Simulation summary

compound; system; functional; remark; Arrhenius activation energy of molecular desorption at 250 °C [eV]; log10(ν_des / s⁻¹) for desorption of the intact molecule at 250 °C; log10 of the rate constant for non-dissociative desorption in s⁻¹ at 150 °C; log10 of the rate constant for non-dissociative desorption in s⁻¹ at 250 °C; log10 of the rate constant for non-dissociative desorption in s⁻¹ at 350 °C; log10 of the rate constant for non-dissociative desorption in s⁻¹ at 450 °C
amorphous HfO2 surface with an OH density of 6.7 nm⁻²; acetone adsorbed, slab cell with a surface area of 1.19 nm²; transition-state theory on r2SCAN+rVV10; "not checked against measurements; one patch of a glass that a learned potential made"; 0.95; 17.2; 5.8; 8.0; 9.5; 10.5